Calculated properties

| crystal | space group | functional | average K-site bond length (11 nearest neighbors) [Å] |
|---|---|---|---|
| ordered KTe0.75Se0.25 | No. 6 | r2SCAN | 3.639 |